## transition state of the gas-phase protolysis Rh(EtCp)(chd) + HI → Rh(chd)I + EtCpH, singlet path; EtCpH: 1-ethylcyclopentadiene, chd: 1,3-cyclohexadiene
ωB97X-D3(BJ) results
Rh-C distance (breaking bond): 2.21 Å
Rh-C Mayer bond order (breaking bond): 1.70
H-I distance (breaking bond): 2.10 Å
H-I Mayer bond order (breaking bond): 0.46
Rh-I distance (forming bond): 3.90 Å
Rh-I Mayer bond order (forming bond): 0.06

## vapor-phase ligand metathesis of RhF6 with In(CH3)3 giving Rh(CH3)F5 and In(CH3)2F
ωB97X-D3(BJ) results
remark: a species has a lower, rearranged form; a species is a high-lying quartet, not what would really form
Rh-C distance (new bond in the first product): 2.12 Å
Rh-C Mayer bond order (new bond in the first product): 0.80
Hirshfeld charge on the Rh in the first product: 0.90 e